zinc-blende BSb, (110) slab, d_slab = 3.7 Å | GGA-PBEsol | E_vac − E_CBM: 4.18 eV
cristobalite O2Si (#92), (100) slab, d_slab = 5.0 Å | HSE | E_vac − E_CBM: 2.39 eV [observed: O2Si (amorphous): electron affinity = 0.9 eV (298 K)]